Task: estimate the TM result for MgAl2Se2S2 (C2).
Answer: ΔE_f -1.08 eV atom⁻¹